DFT results

HSE12 predicts that the (010) surface plane of Bi2PdCs2 (Cmcm, no. 63) (t_film = 7.6 Å) has a VBM depth below vacuum of 2.71 eV.